Crystal & Symmetry & Theory & Result \\
\hline
Ga$_2$PtNi & C2/m & r2SCAN & unscreened Drude ħω_p 5.03 eV; unscreened plasma energy (minimum over polarisation directions) 4.75 eV; lowest volume plasmon energy E$_p$ 14.73 eV; plasmonic figure of merit −ε′/ε″ at 633 nm 0.16; fraction of incident sunlight absorbed by an opaque specimen 41 %; VLT (10 nm film) 30 % \\
ZnPd$_3$Y$_2$ & P6$_3$/mmc & r2SCAN & imaginary part of the interband dielectric function at 3 eV 12; imaginary part of the interband dielectric function at 5 eV 6.1 \\